Calculated properties

At the DFT-PBEsol level, hexagonal strontium copper arsenide SrCuAs (P6̄m2) (remark: without LO-TO splitting) shows a highest Γ-point phonon frequency of 214 cm^-1.